[DFT (LDA)] tetragonal AsZr₂ in I4/mmm: D(E) averaged from about 0.2 eV below to about 0.2 eV above E_F = 0.620 states/eV per atom
[DFT-HSE06] cubic Cu₂InTa in Fm3̄m, (110) plane strained biaxially by +1%: D(E) averaged from about 0.2 eV below to about 0.2 eV above E_F = 0.366 states/eV per atom, average v_F = 4.684 10⁵ m/s, energy relative to the unstrained structure = 2.337 meV per atom, mean in-plane normal stress in the tension-positive convention = 2.345 GPa
[HSE06+D3(BJ)] rhombohedral S₃Se₃Sn₂V in R3, (0001) plane strained biaxially by +1.2%: D(E) averaged from about 0.2 eV below to about 0.2 eV above E_F = 0.221 states/eV per atom, energy relative to the unstrained structure = 2.987 meV per atom, mean in-plane normal stress in the tension-positive convention = 1.838 GPa
[SCAN+rVV10] TiPd7 in Fm-3m, +3% biaxial strain in the (001) plane: D(E) averaged from about 0.2 eV below to about 0.2 eV above E_F = 0.981 states/eV per atom
[DFT-HSE06] Al5Ge in Cmmm: D(E) averaged from about 0.2 eV below to about 0.2 eV above E_F = 0.348 states/eV per atom
[HISS] orthorhombic Rh₅Ti in Cmmm, pressure: 15 GPa: D(E) averaged from about 0.2 eV below to about 0.2 eV above E_F = 0.551 states/eV per atom
[DFT (LDA)] CaPtSiGe2 in I4mm, +2.4% biaxial strain in the (110) plane: D(E) averaged from about 0.2 eV below to about 0.2 eV above E_F = 0.324 states/eV per atom, energy relative to the unstrained structure = 8.386 meV per atom, mean in-plane normal stress in the tension-positive convention = 3.008 GPa
[SCAN] HfRh2Fe in P4/mmm (remark: not the ground state): D(E) averaged from about 0.2 eV below to about 0.2 eV above E_F = 0.617 states/eV per atom, average v_F = 3.625 10⁵ m/s, degree of spin polarisation around E_F = -81.55 %, maximum local spin moment = 3.294 μB
[BEEF-vdW] rhombohedral CSi₃ in R3̄m: D(E) averaged from about 0.2 eV below to about 0.2 eV above E_F = 0.127 states/eV per atom
[N12] CuAu in Pmma: D(E) averaged from about 0.2 eV below to about 0.2 eV above E_F = 0.275 states/eV per atom, average v_F = 10.63 10⁵ m/s
[DFT-HSE06] tetragonal SbVZr in I4/mmm: D(E) averaged from about 0.2 eV below to about 0.2 eV above E_F = 0.430 states/eV per atom
[DFT-HSE06] B2 RhAl in Pm-3m, -3% biaxial strain in the (110) plane, other dimensions held: D(E) averaged from about 0.2 eV below to about 0.2 eV above E_F = 0.160 states/eV per atom, average v_F = 8.250 10⁵ m/s, energy relative to the unstrained structure = 41.72 meV per atom, mean in-plane normal stress in the tension-positive convention = -18.55 GPa
[DFT-HSE06] monoclinic VP₂ (vanadium diphosphide) in C2/m, under uniaxial strain of +1.6% in the [001] direction, other dimensions fixed: D(E) averaged from about 0.2 eV below to about 0.2 eV above E_F = 0.059 states/eV per atom, energy relative to the unstrained structure = 3.999 meV per atom, longitudinal stress in uniaxial tension (+) or compression (−) = 5.945 GPa
[optB86b-vdW] Heusler Co2MnGa in Fm-3m, +0.8% uniaxial strain along [110]: D(E) averaged from about 0.2 eV below to about 0.2 eV above E_F = 0.585 states/eV per atom, average v_F = 1.847 10⁵ m/s, degree of spin polarisation around E_F = 73.30 %, maximum local spin moment = 2.690 μB [measured: unstrained Co2MnGa (L21, Fm-3m): ordered moment 3 μB (for Mn)]
[DFT-HSE06] Hf2RuN3 in I4/mmm: D(E) averaged from about 0.2 eV below to about 0.2 eV above E_F = 0.159 states/eV per atom
[r2SCAN+SOC] Lu4Ir2AgAuC2 in I4/mmm, +1.12% shear strain between [100] and [001]: D(E) averaged from about 0.2 eV below to about 0.2 eV above E_F = 0.247 states/eV per atom
[HISS] trigonal AuNiPdSn₂ in P3m1: D(E) averaged from about 0.2 eV below to about 0.2 eV above E_F = 0.245 states/eV per atom
[WC] tetragonal CuInPt₂ in I4/mmm: D(E) averaged from about 0.2 eV below to about 0.2 eV above E_F = 0.282 states/eV per atom, average v_F = 9.453 10⁵ m/s
[DFT-r2SCAN] orthorhombic CuS₄V₂ in Imm2, pressure: 5 GPa: D(E) averaged from about 0.2 eV below to about 0.2 eV above E_F = 0.628 states/eV per atom
[DFT-r2SCAN] hexagonal Al₃Ca₃Ga₂Zn in P6̄2m: D(E) averaged from about 0.2 eV below to about 0.2 eV above E_F = 0.364 states/eV per atom
[DFT-r2SCAN] Sc3Se2O2 in C2/m: D(E) averaged from about 0.2 eV below to about 0.2 eV above E_F = 0.291 states/eV per atom
[BEEF-vdW] W2IrRh in P4/mmm: D(E) averaged from about 0.2 eV below to about 0.2 eV above E_F = 0.499 states/eV per atom, average v_F = 6.573 10⁵ m/s, direction-averaged ω_p = 6.720 eV, basal-plane Drude plasma energy ħω_p = 7.150 eV, ω_p ∥ c = 5.765 eV, orientation-averaged ρλ product = 8.432 10⁻¹⁶ Ω m²
[rSCAN] tetragonal AlSiSr in I4₁md, in the SrGaSi lattice: D(E) averaged from about 0.2 eV below to about 0.2 eV above E_F = 0.396 states/eV per atom
[DFT-HSE06] orthorhombic Hf₄NO in Cmmm: D(E) averaged from about 0.2 eV below to about 0.2 eV above E_F = 0.325 states/eV per atom